Simulation summary

Pb3 S5 Se1 Sn3 (Cm), Li_Sn (next to 4 S and 2 Se), 16.7% Li-doped
functional: r2SCAN+rVV10
calculated HOMO-LUMO gap: 0.000 eV

Ca1 Si2 Zr1, (010)-oriented slab, roughly 8 angstroms thick, using the ordered phase's crystallographic axes
functional: revPBE
work function φ: 3.52 eV